When Ga8N5P3 (space group P3m1) (+1.5% biaxial strain in the (0001) plane) is calculated with PBE, the strain component in the direction normal to (0001) is -0.815 %. We ran r2SCAN on Al2AsSb (space group P3m1) (-1% biaxial strain in the (0001) plane) and found that its strain component in the direction normal to (0001) is 0.435 %. When MoSeTe (space group P-6m2) (+2% biaxial strain in the (0001) plane) is calculated with PBE+D3(BJ), the strain component in the direction normal to (0001) is -0.853 %. We ran PBEsol on trigonal Nb<sub>2</sub>C (space group P-3m1, #164) (+1% (0001) biaxial strain) and found that its strain component in the direction normal to (0001) is -0.611 %. When trigonal Se (space group P3<sub>1</sub>21, #152) (-1.5% (0001) biaxial strain) is calculated with PBE+D3(BJ), the strain component in the direction normal to (0001) is 0.849 %. We ran rev-vdW-DF2 on trigonal ScGe<sub>2</sub>SbTe<sub>5</sub> (space group P3m1, #156) (+2.4% (0001) biaxial strain) and found that its strain component in the direction normal to (0001) is -1.948 %. We ran PBEsol on Y3CdAlS7 (space group P63) (+1.5% biaxial strain in the (0001) plane) and found that its strain component in the direction normal to (0001) is -1.497 %. When trigonal ordered Ge<sub>0.25</sub>Si<sub>0.75</sub> (space group P3m1, #156) (+2.4% (0001) biaxial strain) is calculated with PBE, the strain component in the direction normal to (0001) is -0.612 %. When GaAlNP (space group P3m1) (-3% biaxial strain in the (0001) plane) is calculated with LDA, the strain component in the direction normal to (0001) is 1.970 %. When β-Sn<sub>3</sub>N<sub>4</sub> (-1% (0001) biaxial strain) is calculated with r2SCAN, the strain component in the direction normal to (0001) is 0.581 %. We ran PBE+D3(BJ) on rhombohedral InSe (-0.5% (0001) biaxial strain) and found that its strain component in the direction normal to (0001) is 0.342 %. We ran PBEsol on rhombohedral ordered Sc<sub>0.5</sub>In<sub>0.5</sub>N (space group R-3m, #166) (-1.6% (0001) biaxial strain) and found that its strain component in the direction normal to (0001) is 0.916 %.